Calculated properties

1. UO$_2$Br$_2$ (Pmna): r²SCAN+rVV10 E$_f$ -2.31 eV per atom; vs measured: UO2Br2 (phase not stated): formation enthalpy = -276.6 kcal/mol (298 K)